One B atom captured by the W monovacancy in tungsten mononitride (WN) (Pm-3m) was studied in PBEsol on rescaled r²SCAN geometries (remark: not checked against measurements), where its log₁₀ c_v for 50% B trapping at 100 °C (c_v in vacancies per host atom) equals -14.8, its log₁₀ c_v for 50% B trapping at 400 °C (c_v in vacancies per host atom) equals -9.0 and its log₁₀ c_v for 50% B trapping at 800 °C (c_v in vacancies per host atom) equals -6.3.

Within r²SCAN+rVV10, (Ca, Mo)-codoped t-ZrO2 (P42/nmc) with dopants on 6.25% and 6.25% of cation sites, respectively (fully relaxed, single Zr28Ca2Mo2O64 SQS) is found to have a Q_Bader(Ca), mean of 1.60 e, a Q_Bader(Zr), mean of 2.70 e, a Q_Bader(Mo), mean of 2.82 e and a Q_Bader(O), mean of -1.32 e.

The band of the bend of OH bonded to Si (the highest in wavenumber of 3 such; one mode per cell) at the reacting site after the step O-H* + O-MoOCl3* → (O)2MoOCl2* + HCl (earlier: MoOCl4 binds at O-H and loses Cl as HCl) on amorphous SiO2 with 4.1 OH/nm² (cell area 1.5 nm²) was studied in r²SCAN+rVV10 (remark: one small patch, and a learned potential made the glass; the product may have lower forms), where its assigned motion's contribution to the vibrational band equals 67 %.

F on the C site in 3C-carborundum (1 × 10²⁰ cm⁻³ defects in the +2 charge state, 1 unpaired electron each, excluding scattering by free carriers) was studied in HSE06 (partly with r²SCAN force constants) + T-matrix and Boltzmann transport (remark: the same calculation in r2SCAN missed its lab check on dopants that give free carriers; leaves out scattering by the defect's spin or reorientation; may not be converged in the phonon mesh; from a small supercell, whose images affect the defect strongly; rough, as an atom is too loosely held to be harmonic), where its LTC at 300 K with the defect modelled solely by its mass difference ΔM equals 520 W/(m·K).

Within HISS, a vacancy of O next to interstitial H in monoclinic HfO2 (P21/c) (on the O site with 3 Hf neighbours at a mean 2.08 Å, net spin 1 μB at charge 0 and 0 μB at charge -1, in a metastable form at charge -1) (remark: one charge is never the lowest (negative U); one vibration describes it poorly; such values missed their lab check) is found to have a S (q = 0, from the q = -1 geometry) of 38, an effective mode energy in charge state 0, one-dimensional 0/-1 configuration coordinate of 43 meV, a S (q = -1, from the q = 0 geometry) of 24 and an effective mode energy in charge state -1, one-dimensional 0/-1 configuration coordinate of 40 meV.

The reaction InCl3(N2H4)* + N2H4(g) → InCl3(N2H4)2* at a top In atom (originally bonded to 5 O) on bare bixbyite In2O3(111) surface (1.78 nm² surface cell) was studied in r²SCAN+rVV10 (remark: not checked against measurements; a state may be metastable), where its reaction energy for uptake of the ligand equals -1.68 eV.

Ru at the coincidence interface of Cu(111) with two sheets of 2H-MoS2 (solute on an Cu site 3.2 Å from the interface, one per 1.04 nm², 19:12 cell match, 6.6° rotation, MoS2 strain -0.2% and -0.2%) was studied in r²SCAN+rVV10 (remark: not checked against measurements; an idealized interface, with no sites tried inside the MoS2), where its dopant or impurity segregation energy, bulk Cu substitutional site as zero (negative if trapped) equals 0.09 eV.

Within RPBE//rev-vdW-DF2, atomic H adsorbed on Al/Sc-terminated Al3Sc(111) precovered with 2.5 (MeCp) per nm² (surface cell area 2.03 nm²) (remark: the same calculation in rev-vdW-DF2 missed its lab check on clean surfaces; the surface itself rearranges; may include a further rebuilding of the surface) is found to have a H2(g)-referenced formation energy of -0.23 eV.

Within r²SCAN molecular dynamics, one impact of a neutral 35 eV Ar atom on MgO(100) surface without adsorbates (0° incidence, targeted 0.1 Å from the highest atom, which is O, passing 0.09 Å from O level with the top and 0.10 Å from Mg 2.1 Å under the top, 0 K slab) (remark: the total energy wasn't well conserved; one trajectory, not a mean) is found to have a largest recoil energy imparted to any one magnesium atom of the target of 13.46 eV and a largest recoil energy imparted to any one oxygen atom of the target of 9.76 eV.

N on O's site next to a vacancy of Al in theta-Al2O3 (C2/m) (charge -2, spin 1, on the Al site with 4 O at a mean 1.77 Å and the O site with 3 Al at a mean 1.83 Å, about Cs symmetry, nucleus: N with 2 Al at 1.93 Å, part of the defect and with the most spin) was studied in hybrid DFT (HSE06), where its p contribution to the site's PAW-sphere spin magnetisation equals 1.139 electrons.

Mn on the Ga site in zinc-blende gallium(III) arsenide (F-43m) (charge 0, spin 2, about C3v symmetry, nucleus: Mn with 4 As at 2.50 to 2.52 Å, part of the defect and with the most spin) was studied in hybrid DFT (HSE06) (remark: transition-metal guests' couplings missed their lab check; the orbital term is left out, and may be large), where its smallest-magnitude principal value of the ⁵⁵Mn hyperfine tensor equals -71.5 MHz, its ⁵⁵Mn principal HFCC A_ii (intermediate in magnitude) equals -71.5 MHz, its largest-magnitude principal value of the ⁵⁵Mn hyperfine tensor equals -84.4 MHz and its core-polarisation part of the ⁵⁵Mn Fermi contact term equals -276 MHz.

SiHCl3 on NiSi(111) with mixed Ni/Si termination and an iPr-dad precoverage of 0.6 per nm² (1.54 nm² cell, iPr-dad: 1,4-diisopropyl-1,4-diazabutadiene) was studied in rev-vdW-DF2, where its d_Cl–Si of the adsorbed species equals 2.05 Å and its d_Si–H of the adsorbed species equals 1.48 Å.